Calculated properties

When thermal Ir ALD on Ir(211) with (EtCp)Ir(CHD) as the precursor and N₂H₄ as the co-reactant (doses: 10 Pa for 2 s then 100 Pa for 10 s, with 5 s purges, chd: 1,3-cyclohexadiene) is calculated with a mean-field microkinetic model on RPBE//rev-vdW-DF2 (worse than guessing on published processes) (remark: this model missed its lab check; every site acts as a step edge in the model; the precursor already loosens a ligand as it lands; the model has no sink for the precursor's carbon, so any that stays limits growth; no growth of Ir; that may be false, as this functional puts deposition too far uphill), the net number of Ir atoms deposited per unit area per cycle at 100 °C is 0.046 atoms/nm².